gas-phase electron-impact dissociative ionization e + AsHI → AsH⁺ + I + 2e
functional: PBE0-D3(BJ)//ωB97X-D3(BJ)
remark: not checked against measurements
thermochemical threshold energy at 0 K: 11.79 eV

pristine Ru(0001), tricarbonyl(trimethylenemethane)ruthenium adsorbed on a full inhibitor layer of butylphosphonic acid (bound by BuPO3H2 → PC4H10O3* + ½ H2; 5.7 per nm²), A = 1.57 nm² per cell
functional: transition-state theory on r²SCAN+rVV10
remark: not checked against measurements; the reference layer relaxed to a lower form; with estimated vibrations
log10 of the rate constant of molecular desorption in s⁻¹ (150 °C): 12.8

gaseous GeCl3I, name: trichloroiodogermane
functional: ωB97X-D3(BJ)
zero-point energy: 0.143 eV
lowest harmonic wavenumber: 101 cm-1
highest harmonic wavenumber: 469 cm-1

(Mg, Sn)-codoped w-AlN with Mg on 16.7% and Sn on 16.7% of cation sites, cell and ions relaxed to zero stress, single Al32Mg8Sn8N48 SQS cell
functional: HSE06
static permittivity perpendicular to c (at fixed strain): 8.56
static permittivity along c (at fixed strain): 10.08

amorphous Si3N4, surface groups: 4.3 NH2/nm² + 4.3 NH/nm², reaction [C2F3O2]* + Ru(tmm)(CO)3 → [C2F3O2]Ru(tmm)(CO)2* + CO (Ru(tmm)(CO)3 = tricarbonyl(trimethylenemethane)ruthenium) at a full inhibitor layer of CF3COOH (bound by CF3COOH + NH2* → C2O2F3* + NH3; 3.4 per nm²), less one molecule per cell,, A = 1.16 nm² per cell
functional: ωB97M-V//r²SCAN+rVV10
remark: not checked against measurements; its edge-sharing tetrahedra may be unusually reactive; one patch of a glass that a learned potential made; the separated products may be too high; the slab has a lower form
reaction energy (from the separated reactants to the separated products): 0.77 eV

Si(100)-(2×1), with one H on each dimer atom, reaction Si-H* + HfI4 → Si-I* + HfHI3, 1.18 nm² cell
functional: optB88-vdW//r²SCAN+rVV10
remark: not checked against measurements
reaction energy (from the separated reactants to the adsorbed products): 0.00 eV
reaction energy (from the separated reactants to the separated products): 0.92 eV
desorption energy of the gaseous product: 0.93 eV

regular Si–Si bond near the Si(001)/SiO2 interface, 0.2 Å into the amorphous SiO2 from interface 2, total charge 0, reaction: Si-Si + H2O → Si-OH + H-Si
functional: HSE06 + transition-state theory with a kT/h prefactor
remark: one path at one site in one model; the bonds that change differ from those named; an end point may not be fully relaxed; not checked against measurements
log10 of the zero-point-corrected forward rate per second (at 125 °C): -14.8
log10 of the zero-point-corrected forward rate per second (at 400 °C): -3.3
log10 of the zero-point-corrected reverse rate per second (at 125 °C): -10.3
log10 of the zero-point-corrected reverse rate per second (at 400 °C): -0.6

low quartz (silicon(IV) oxide), complex formed by Ga on the Si site and H in an interstitial position, M_tot = 1 μ_B at q = +1, M_tot = 0 μ_B at q = 0
functional: HISS
remark: from an extrapolated curve; such barriers missed their lab check, and real ones can be far lower
classical capture barrier from the configuration-coordinate curves (hole capture at charge 0): 0.07 eV
Marcus capture barrier (hole capture at charge 0): 0.09 eV

gas-phase dissociative electron attachment e⁻ + ZrF4(NCMe) → ZrF3(NCMe) + F⁻, NCMe: acetonitrile
functional: B2GP-PLYP-D3(BJ)//ωB97X-D3(BJ)
remark: not checked against measurements
thermochemical threshold energy at 0 K: 3.39 eV

InGaZnO4 in a low-density amorphous state at 5.53 g/cm³, O atom (bonded to 1 In, 1 Ga and 1 Zn; 3.14 Å from the defect) at an O vacancy (charge +2; the missing O was bonded to 3 In and 1 Ga; nearest metals In at 1.7 Å, Ga at 2.5 Å, In at 2.5 Å, In at 2.6 Å and Zn at 3.0 Å)
functional: HSE06 on r²SCAN geometries
remark: such values missed their lab check; a learned potential made the glass; includes a lasting rearrangement of the glass
quadrupole coupling C_Q of ¹⁷O: -5.17 MHz

a-SiN:H with 20 at.% H (Si44N62H26 model), reaction Si-H + H2 → Si-H + H2 of one molecule with one Si-H bond, for one typical Si–H bond of length 1.48 Å, with Si bound to 1 H and 3 N and the departing H bound to 1 Si
functional: transition-state theory on r²SCAN+rVV10
remark: not checked against measurements; the glass is a bond-switching model; other bonds change too; no tunnelling or back reaction
log10 of the prefactor in s⁻¹ (including the zero-point term, 25 °C): 12.2
log10 of the rate constant in s⁻¹ (once the molecule is beside the bond, 400 °C): -7.2
log10 of the rate per bond in s⁻¹ (in equilibrium with the gas at 1 bar, 400 °C): -12.7
log10 of the prefactor in s⁻¹ (including the zero-point term, 400 °C): 12.0
log10 of the rate constant in s⁻¹ (once the molecule is beside the bond, 900 °C): 0.8
log10 of the rate per bond in s⁻¹ (in equilibrium with the gas at 1 bar, 900 °C): -4.5

Ta (single atom) / free-standing pristine 1L 1H-MoSe2
functional: rev-vdW-DF2 on r²SCAN+rVV10 geometries
remark: the same calculation in r2SCAN+rVV10 missed its lab check; a lower state that displaces an atom of the sheet isn't counted
binding energy (at its deepest site, against the free atom, positive if bound): 4.04 eV

a-WO3 with 4.1 OH/nm² (W native oxide model), reaction Hf(NMe2)4 → HfC8H24N4(H2)* (in which the surface's O-H bond parts, with what it took from the surface in brackets; Hf(NMe2)4 = tetrakis(dimethylamido)hafnium) at a full inhibitor layer of trimethoxy(propyl)silane (bound by Si(nPr)(OMe)3 + H* → SiC5H13O2* + CH4O; 2.0 per nm²), less one molecule per cell,, A = 1.46 nm² per cell
functional: rev-vdW-DF2//r²SCAN+rVV10
remark: not checked against measurements; from a constrained structure, not a true saddle; one patch of a glass that a learned potential made
transition-state energy (relative to the separated reactants): 2.94 eV
activation barrier (from the adsorbed state): 3.95 eV

a free-standing (100) film of 7 cation layers cut from polar orthorhombic (Pmn21) HfO2, indexed on a 3.4 × 5.1 × 3.8 Å cell, bare
functional: r²SCAN+rVV10
remark: not checked against measurements; it may have no barrier to the lower form; only metastable; the k-mesh can miss a band edge
electron affinity (from the bulk band edge, mean of both faces): 1.45 eV

hydroxylated monoclinic ZrO2(-111), with 2.3 terminal OH, 2.3 bridging OH and 2.3 H2O per nm², reaction O-H* + HfCl4 → O-HfCl3* + HCl (first ligand exchange), in-plane supercell area of 1.33 nm²
functional: r²SCAN+rVV10
remark: this method missed its lab check on barriers; a higher saddle may lie on the way; a lower path may exist
transition-state energy (relative to the separated reactants): -1.34 eV
reverse barrier (from the adsorbed products): 0.98 eV

ordered Hf0.5Zr0.5O2 [Pc, #7], Ga on the Hf site, polar orthorhombic phase, Hf and Zr in alternate (001) planes, charge +1, spin 1, about C1 symmetry, nucleus: O with 1 Ga at 2.01 Å, 1 Zr at 2.35 Å and 1 Hf at 2.47 Å, with the most spin
functional: PBEsol on HSE06 geometries
remark: a lower, rearranged state exists
isotropic ¹⁷O hyperfine coupling a: -13.5 MHz
axial ¹⁷O hyperfine coupling b (A∥ = a + 2b): -44.0 MHz
quadrupole coupling eQVzz/h of ¹⁷O: -7.71 MHz
net spin on the atom (in its Voronoi cell): 0.648 electrons

wurtzite GaN with 12.5% Mg on the cation sublattice compensated by V_N on 4.17% of N sites, zero stress, one Ga42Mg6N46 SQS supercell, coherent switching path through the planar layered-hexagonal structure
functional: PBEsol
remark: not checked against measurements
switching barrier: 341.3 meV per formula unit
energy of the reversed state relative to the start, with the dopants left in place: 7.7 meV per formula unit

the reaction TiNCl2* → TiNCl* + Cl* on N/Ti-terminated TiN(100)
functional: RPBE//rev-vdW-DF2
remark: this method puts whole depositions too far uphill
reaction energy (each species adsorbed separately): 1.03 eV

gas-phase dissociative electron attachment e⁻ + SiCl(NHMe) → SiCl + NHMe⁻
functional: r²SCAN-D4//ωB97X-D3(BJ)
remark: not checked against measurements
thermochemical threshold energy at 0 K: 3.82 eV

clean mixed-dimer InP(001)-(2×4) surface, reaction Zn(CH3)2(g) → ZnCH3* + CH3* (dissociative adsorption; ZnCH3 goes to the P atom and CH3 to the In atom) at the two atoms of one dimer (bare In and bare P), A = 2.77 nm² per surface cell
functional: r²SCAN+rVV10
zero-point correction to the adsorption energy before reaction: 0.02 eV
zero-point correction to the reaction energy (from the separated reactants to the product): 0.03 eV

Y3Cu4Sn4 [Immm, #71], structure optimized with r2SCAN, axes chosen so that c > b > a
functional: r²SCAN + Boltzmann transport with a constant mean free path
remark: not checked against measurements
transverse orbital magnetoresistance Δρ/ρ (averaged over three axes, with field times mean free path at 100 T nm): 1.7 %
transverse orbital magnetoresistance Δρ/ρ (averaged over three axes, with field times mean free path at 1000 T nm): 41 %
longitudinal orbital magnetoresistance Δρ/ρ (averaged over three axes, with field times mean free path at 100 T nm): 0.52 %
longitudinal orbital magnetoresistance Δρ/ρ (averaged over three axes, with field times mean free path at 1000 T nm): 10 %

WC [P-6m2], free-standing 0.99 nm thick (0001) film, 7 atomic layers, both faces W-terminated, 300 K, current along [11-20]
functional: r2SCAN
remark: not checked against measurements
ballistic conductance per width: 6.01 G₀/nm
ballistic conductance per cross-sectional area: 0.469 ×10¹⁵ S/m²
ratio to the bulk's ballistic conductance per area: 1.77
ratio to the bulk's conductivity (at the same constant relaxation time): 1.71

3-layer stack of GaS in AbbA BccB AbbA stacking, anion positions in capital letters, lowest atomic plane first
functional: rev-vdW-DF2 with spin-orbit coupling
remark: not checked against measurements
valence band maximum relative to the vacuum above (at 0.13 of the way from Γ to K): -5.983 eV
share of the valence band maximum on layer 1 from the bottom: 24 %
share of the valence band maximum on layer 2 from the bottom: 52 %
share of the valence band maximum on layer 3 from the bottom: 24 %
conduction band minimum relative to the vacuum above (at Γ): -4.141 eV
share of the conduction band minimum on layer 1 from the bottom: 30 %

gas-phase ion-pair formation e⁻ + Mo(NtBu)Me2 → MoMe2⁻ + NtBu⁺ (rearranged) + e⁻
functional: ωB97M-V//ωB97X-D3(BJ)
remark: not checked against measurements; a ground state's spin is unsure
thermochemical threshold energy at 0 K: 9.89 eV